At the r2SCAN molecular dynamics level, one impact of a neutral 25 eV Xe atom on bare TiN(100) (incident along the normal, on a line that passes 1.08 Å from N at the top and 1.12 Å from Ti 0.2 Å below the top, slab at 0 K) (remark: not checked against measurements; one trajectory, not a mean) shows a kinetic energy of the scattered Xe of 9.99 eV, a reflected Xe energy as a percentage of its incident energy of 40.0 %, a θ$_f$ (scattered Xe, from normal) of 2 ° and a scattering angle θ of reflected xenon (from the direction of incidence) of 178 °.